[LDA] BC4CuN4 in P-43m, Mo on the Cu site, site fraction 1/4 (remark: doubtful: the cell's symmetry or starting geometry may have kept it from a lower structure): theoretical HOMO-LUMO energy gap ΔE_HL = 0.000 eV
[DSH] GaInO3 II, B on the Ga site, site fraction 1/6: theoretical HOMO-LUMO energy gap ΔE_HL = 3.684 eV
[r²SCAN] Cd2Hg3STe4 in Cm: theoretical HOMO-LUMO energy gap ΔE_HL = 0.000 eV
[HSE06+D3(BJ)] Ga3In5S3Se5 in P3m1, N on the S site (site 1 of 3), site fraction 1/9: theoretical HOMO-LUMO energy gap ΔE_HL = 0.276 eV
[vdW-DF2] MgTaIrZn in F-43m: theoretical HOMO-LUMO energy gap ΔE_HL = 0.000 eV
[r²SCAN] BaCaCdSb2 in Cmc21, neutral Sb-on-Cd antisite defect, 30 atoms per supercell: theoretical HOMO-LUMO energy gap ΔE_HL = 0.130 eV
[DSH] O4SrTe in I41/a, neutral H interstitial, 24 atoms per supercell: theoretical HOMO-LUMO energy gap ΔE_HL = 2.975 eV, net magnetic moment of the simulation cell (spin only) = 1 μ_B, max. atomic spin moment m_s = 0.243 μ_B
[r²SCAN] NaSe in P63/mmc, Sb on the Se site, site fraction 1/16: theoretical HOMO-LUMO energy gap ΔE_HL = 0.000 eV
[rVV10] Ga2In2Se3Te in P3m1, neutral Ga-on-In antisite defect (site 1 of 4), 48 atoms per supercell: theoretical HOMO-LUMO energy gap ΔE_HL = 0.000 eV
[HISS] chalcopyrite MgP2Si, Mo on the Mg site, dopant: Mo, 10%: theoretical HOMO-LUMO energy gap ΔE_HL = 1.329 eV
[HSE06] Se2Ti, As on the Se site in a sheet, site fraction 1/24 (remark: doubtful): theoretical HOMO-LUMO energy gap ΔE_HL = 0.000 eV
[LDA] In2Ga2S3Te in Pm, neutral In interstitial, 32-atom cell (remark: doubtful: it relaxed to a cell whose proportions differ from the given one's by over 8%): theoretical HOMO-LUMO energy gap ΔE_HL = 0.000 eV
[HSE06] BaFeLa2S5 in I4/mcm: theoretical HOMO-LUMO energy gap ΔE_HL = 1.387 eV, max. atomic spin moment m_s = 3.406 μ_B
[HSE06] AsAu2PSr2 in P-6m2: theoretical HOMO-LUMO energy gap ΔE_HL = 0.000 eV
[TASK] Al3Ga2P3Sb2 in Imm2, neutral Ga-on-P antisite defect (next to 4 Al), 30 atoms per supercell: theoretical HOMO-LUMO energy gap ΔE_HL = 0.000 eV
[LC-ωPBE] AgCa2IO6 in R3, neutral Ca vacancy defect (site 2 of 2), 30 atoms per supercell: theoretical HOMO-LUMO energy gap ΔE_HL = 3.742 eV, net magnetic moment of the simulation cell (spin only) = 2 μ_B, max. atomic spin moment m_s = 0.429 μ_B